[r²SCAN] amorphous 2:3:1 indium-gallium-zinc oxide, 24 In atoms, defect-free, melt-quenched sample 4 (remark: not checked against measurements; a learned potential made the glass): standard deviation of the initial-state In 1s core-level shift across atoms = 0.19 eV, initial-state min(EB) − ⟨EB⟩ for In 1s = -0.33 eV, highest initial-state In 1s core-level shift (CLS) with respect to the atoms' mean binding energy = 0.30 eV